{"formula": "Na2Ca2TeO6", "sg": "No. 12", "xc": "DFT (r2SCAN)", "κph,a (300 K, r2SCAN BTE) [W/(m·K)]": 6.80, "BTE-calculated b-direction phonon thermal conductivity κph at 300 K in r2SCAN [W/(m·K)]": 5.85, "r2SCAN BTE lattice thermal conductivity along c at 300 K [W/(m·K)]": 3.69, "phonon mean free path at 50% cumulative lattice thermal conductivity at 300 K (BTE, r2SCAN) [nm]": 42.5, "direction-averaged phonon thermal conductivity of the isotopically pure crystal at 300 K from the Boltzmann transport equation with r2SCAN [W/(m·K)]": 5.22, "Γ_4ph/Γ_total of heat-carrying phonons at 300 K (r2SCAN, BTE) [%]": 9.4}
{"formula": "MgCoF6", "sg": "No. 148", "xc": "DFT (r2SCAN)", "remark": "without scattering by spins", "κph,a (300 K, r2SCAN BTE) [W/(m·K)]": 4.84, "BTE-calculated b-direction phonon thermal conductivity κph at 300 K in r2SCAN [W/(m·K)]": 4.84, "r2SCAN BTE lattice thermal conductivity along c at 300 K [W/(m·K)]": 6.66, "direction-averaged phonon thermal conductivity of the isotopically pure crystal at 300 K from the Boltzmann transport equation with r2SCAN [W/(m·K)]": 5.45, "largest principal value of the r2SCAN BTE lattice thermal conductivity tensor at 300 K [W/(m·K)]": 6.66}
{"formula": "Be4WO7", "sg": "F-43m", "xc": "DFT (r2SCAN)", "κph,a (300 K, r2SCAN BTE) [W/(m·K)]": 41.99, "BTE-calculated b-direction phonon thermal conductivity κph at 300 K in r2SCAN [W/(m·K)]": 41.99, "r2SCAN BTE lattice thermal conductivity along c at 300 K [W/(m·K)]": 41.99, "phonon mean free path at 50% cumulative lattice thermal conductivity at 300 K (BTE, r2SCAN) [nm]": 148.6, "direction-averaged phonon thermal conductivity of the isotopically pure crystal at 300 K from the Boltzmann transport equation with r2SCAN [W/(m·K)]": 42.73, "Γ_4ph/Γ_total of heat-carrying phonons at 300 K (r2SCAN, BTE) [%]": 2.9}
{"formula": "BaMg5Sb4", "sg": "No. 164", "xc": "r²SCAN+rVV10", "κph,a (300 K, r2SCAN BTE) [W/(m·K)]": 1.23, "BTE-calculated b-direction phonon thermal conductivity κph at 300 K in r2SCAN [W/(m·K)]": 1.23, "r2SCAN BTE lattice thermal conductivity along c at 300 K [W/(m·K)]": 1.38, "phonon mean free path at 50% cumulative lattice thermal conductivity at 300 K (BTE, r2SCAN) [nm]": 7.4, "direction-averaged phonon thermal conductivity of the isotopically pure crystal at 300 K from the Boltzmann transport equation with r2SCAN [W/(m·K)]": 1.29, "Γ_4ph/Γ_total of heat-carrying phonons at 300 K (r2SCAN, BTE) [%]": 16.2}
{"formula": "rocksalt magnesium selenide", "xc": "DFT (r2SCAN)", "κph,a (300 K, r2SCAN BTE) [W/(m·K)]": 10.69, "BTE-calculated b-direction phonon thermal conductivity κph at 300 K in r2SCAN [W/(m·K)]": 10.69, "r2SCAN BTE lattice thermal conductivity along c at 300 K [W/(m·K)]": 10.69, "phonon mean free path at 50% cumulative lattice thermal conductivity at 300 K (BTE, r2SCAN) [nm]": 85.4, "direction-averaged phonon thermal conductivity of the isotopically pure crystal at 300 K from the Boltzmann transport equation with r2SCAN [W/(m·K)]": 11.05, "Γ_4ph/Γ_total of heat-carrying phonons at 300 K (r2SCAN, BTE) [%]": 20.8}
{"formula": "Ba8P5Br", "sg": "I-4", "xc": "r²SCAN+rVV10", "κph,a (300 K, r2SCAN BTE) [W/(m·K)]": 1.20, "BTE-calculated b-direction phonon thermal conductivity κph at 300 K in r2SCAN [W/(m·K)]": 1.20, "r2SCAN BTE lattice thermal conductivity along c at 300 K [W/(m·K)]": 1.23, "phonon mean free path at 50% cumulative lattice thermal conductivity at 300 K (BTE, r2SCAN) [nm]": 24.4, "direction-averaged phonon thermal conductivity of the isotopically pure crystal at 300 K from the Boltzmann transport equation with r2SCAN [W/(m·K)]": 1.21, "Γ_4ph/Γ_total of heat-carrying phonons at 300 K (r2SCAN, BTE) [%]": 8.9}
{"formula": "Zn2SiTe4", "sg": "No. 121", "xc": "r²SCAN+rVV10", "κph,a (300 K, r2SCAN BTE) [W/(m·K)]": 4.73, "BTE-calculated b-direction phonon thermal conductivity κph at 300 K in r2SCAN [W/(m·K)]": 4.73, "r2SCAN BTE lattice thermal conductivity along c at 300 K [W/(m·K)]": 6.83, "phonon mean free path at 50% cumulative lattice thermal conductivity at 300 K (BTE, r2SCAN) [nm]": 104.8, "direction-averaged phonon thermal conductivity of the isotopically pure crystal at 300 K from the Boltzmann transport equation with r2SCAN [W/(m·K)]": 5.55, "Γ_4ph/Γ_total of heat-carrying phonons at 300 K (r2SCAN, BTE) [%]": 9.1}
{"formula": "RhTiSbO6", "sg": "P312", "xc": "DFT (r2SCAN)", "κph,a (300 K, r2SCAN BTE) [W/(m·K)]": 25.08, "BTE-calculated b-direction phonon thermal conductivity κph at 300 K in r2SCAN [W/(m·K)]": 25.08, "r2SCAN BTE lattice thermal conductivity along c at 300 K [W/(m·K)]": 35.09, "phonon mean free path at 50% cumulative lattice thermal conductivity at 300 K (BTE, r2SCAN) [nm]": 112.0, "direction-averaged phonon thermal conductivity of the isotopically pure crystal at 300 K from the Boltzmann transport equation with r2SCAN [W/(m·K)]": 28.59, "Γ_4ph/Γ_total of heat-carrying phonons at 300 K (r2SCAN, BTE) [%]": 3.2}
{"formula": "CdIn2S4", "sg": "Fd-3m", "xc": "r²SCAN+rVV10", "κph,a (300 K, r2SCAN BTE) [W/(m·K)]": 6.14, "BTE-calculated b-direction phonon thermal conductivity κph at 300 K in r2SCAN [W/(m·K)]": 6.14, "r2SCAN BTE lattice thermal conductivity along c at 300 K [W/(m·K)]": 6.14, "phonon mean free path at 50% cumulative lattice thermal conductivity at 300 K (BTE, r2SCAN) [nm]": 157.7, "direction-averaged phonon thermal conductivity of the isotopically pure crystal at 300 K from the Boltzmann transport equation with r2SCAN [W/(m·K)]": 6.16, "Γ_4ph/Γ_total of heat-carrying phonons at 300 K (r2SCAN, BTE) [%]": 9.8}
{"formula": "Cu2Ga2TeS3", "sg": "No. 5", "xc": "DFT (r2SCAN)", "κph,a (300 K, r2SCAN BTE) [W/(m·K)]": 8.51, "BTE-calculated b-direction phonon thermal conductivity κph at 300 K in r2SCAN [W/(m·K)]": 6.90, "r2SCAN BTE lattice thermal conductivity along c at 300 K [W/(m·K)]": 8.24, "phonon mean free path at 50% cumulative lattice thermal conductivity at 300 K (BTE, r2SCAN) [nm]": 186.6, "direction-averaged phonon thermal conductivity of the isotopically pure crystal at 300 K from the Boltzmann transport equation with r2SCAN [W/(m·K)]": 7.98, "four-phonon contribution to the total scattering rate of heat-carrying phonons at 300 K (r2SCAN) [%]": 11.6}
{"formula": "Li2MgO2", "sg": "P-3m1", "xc": "DFT (r2SCAN)", "κph,a (300 K, r2SCAN BTE) [W/(m·K)]": 19.62, "BTE-calculated b-direction phonon thermal conductivity κph at 300 K in r2SCAN [W/(m·K)]": 19.62, "r2SCAN BTE lattice thermal conductivity along c at 300 K [W/(m·K)]": 12.67, "phonon mean free path at 50% cumulative lattice thermal conductivity at 300 K (BTE, r2SCAN) [nm]": 17.5, "direction-averaged phonon thermal conductivity of the isotopically pure crystal at 300 K from the Boltzmann transport equation with r2SCAN [W/(m·K)]": 18.03, "Γ_4ph/Γ_total of heat-carrying phonons at 300 K (r2SCAN, BTE) [%]": 8.7}
{"formula": "BaHgS2", "sg": "No. 26", "xc": "DFT (r2SCAN)", "κph,a (300 K, r2SCAN BTE) [W/(m·K)]": 1.26, "BTE-calculated b-direction phonon thermal conductivity κph at 300 K in r2SCAN [W/(m·K)]": 0.72, "r2SCAN BTE lattice thermal conductivity along c at 300 K [W/(m·K)]": 0.90, "phonon mean free path at 50% cumulative lattice thermal conductivity at 300 K (BTE, r2SCAN) [nm]": 10.7, "direction-averaged phonon thermal conductivity of the isotopically pure crystal at 300 K from the Boltzmann transport equation with r2SCAN [W/(m·K)]": 0.97, "Γ_4ph/Γ_total of heat-carrying phonons at 300 K (r2SCAN, BTE) [%]": 12.9}